{"compound": "yttrium aluminum garnet (YAG)", "system": "Si_Al, at the 24d position, 4 × O at ⟨d⟩ = 1.77 Å", "method": "r2SCAN", "remark": "this charge state isn't settled", "distance from the Si atom to its nearest neighbour, O (charge 0) [Å]": 1.64, "displacement of the Si atom from the lattice site (charge 0) [Å]": 0.01}